DFT results

Formula  Symmetry  System  Theory  Remark  Result
Ti7Nb3  -  (100) film, about 13 Å thick (on the ordered crystal's own axes)  LDA  -  density of states within about 0.2 eV of the Fermi energy 1.642 states/eV per atom
Co3 Ni1 S4 Se4  C2/m  -  LDA  doubtful: it includes the strain energy of another functional's geometry  Co3NiSe8–Co3NiS8 mixing energy (C2/m endmembers as reference) -0.382 meV per atom
ordered Ba0.25Sr0.75PdTe  C2  -  MACE-MPA-0 (machine-learned potential)  -  average volume per atom 28.9 Å³/atom
C1 Sb3 Zr5  P63/mcm  Ti_Zr (17-fold site), 1 in 20  HSE06  -  density of states within about 0.4 eV of the Fermi energy 0.445 states/eV per atom
F2 Mn1 S2 Sr2  P-4m2  Mn_Sr⁰, 28-atom cell  DD-RSH-CAM  -  calculated maximum bandgap in the neighbourhood of the Fermi energy 3.974 eV; calculated E_LUMO − E_HOMO 3.974 eV; total spin magnetic moment of the cell 5 μB; largest on-site spin moment 4.562 μB
C2 Hf3 N1  P-3m1  -  HSE06  -  calculated bandgap 0.00 eV
Ti-Au-Al compound TiAuAl2  P4/mmm  -  PBEsol+DMFT  -  largest persistent d-electron local moment in the paramagnet 0.173 μB; maximum short-time (τ = 0) d-shell moment 1.667 μB
Mg3CoF8 (magnesium cobalt fluoride)  C2/m  -  MACE-MPA-0 (machine-learned potential)  -  average volume per atom 11.7 Å³/atom
As3 B8 P5  Cm  -  r2SCAN+D4  doubtful: it includes the strain energy of another functional's geometry  BP–BAs mixing energy (P63mc endmembers as reference) 9.643 meV per atom
Co2AlSi2 (cobalt aluminum silicide)  P-3m1  Sb_Co, 1 in 12  HSE06  -  substitution energy E_sub 4.50 eV
Ti2Ru3Sb2 (titanium ruthenium antimonide)  R3m  -  r2SCAN+SOC  -  directionally averaged hole effective mass (harmonic mean) 0.464 m_e
Ag-Cu compound Ag7Cu  P-1  V_Ag⁰ (site 4 of 4), 24-atom cell, Cu-rich  r2SCAN  -  E_form 0.90 eV
Ti12C3ON2  Cmm2  -  MACE-MPA-0 (machine-learned potential)  -  elastic-constant Debye temperature T_D 660.8 K
Mo-Ru-Co compound Mo2Ru3Co3  Amm2  V_Mo⁰ (site 1 of 2), 32-atom cell  r2SCAN  -  density of states within about 0.4 eV of the Fermi energy 1.014 states/eV per atom
Sr-Y-Ga compound SrYGa4  I-4m2  (100)-oriented surface, 6.3 Å film  r2SCAN  -  average nearest-neighbor distance ⟨d_NN⟩ 2.712 Å; height difference between the highest and lowest nuclei in the film 4.755 Å; minimum nearest-neighbour distance 2.459 Å
Hf-Pd-Ga compound HfPd3Ga2  P-3m1  V_Pd⁰ (next to 7 Ga, 1 Hf and 6 Pd), 36-atom cell, from the pure elements  HSE06  doubtful: it includes the strain energy of another functional's geometry  E_form 1.65 eV
cubic Laves phase NbCr2  -  Si_Cr, 1 in 16  r2SCAN  -  density of states within about 0.4 eV of the Fermi energy 0.884 states/eV per atom
Ba-Au-Bi compound BaAu4Bi  F-43m  Sr_Ba, 25% Sr  HSE06  -  density of states within about 0.4 eV of the Fermi energy 0.259 states/eV per atom
BeCdSe2 (beryllium cadmium selenide)  I-42d  (110)-oriented surface, 6.0 Å film  PET-OMat-S (machine-learned potential)  -  γ_surf 0.36 J/m^2
La2PdAs (lanthanum palladium arsenide)  Cmcm  (110)-oriented surface, 8.1 Å film  vdW-DF-cx  -  density of states within about 0.2 eV of the Fermi energy 0.734 states/eV per atom
CrAl5  C2/c  Ga substituting for Al (next to 9 Al and 3 Cr), 1 in 30  r2SCAN  -  density of states within about 0.4 eV of the Fermi energy 0.347 states/eV per atom
SrAgCrSe3 (strontium silver chromium selenide)  P21/m  Pt_Ag, 1 in 4  PBEsol  -  total spin magnetic moment of the cell 11.06 μB; largest on-site spin moment 2.898 μB
Ge1 La2 Ni4 Sb3  P-4m2  Bi_Sb (4-fold site), 1 in 12  r2SCAN+rVV10  -  substitution energy E_sub 0.91 eV
Sc-Co-Ni-Al compound Sc2Co7NiAl2  Pm  far pair  PET-OMat-S (machine-learned potential)  -  pair binding energy (negative = bound) -0.020 eV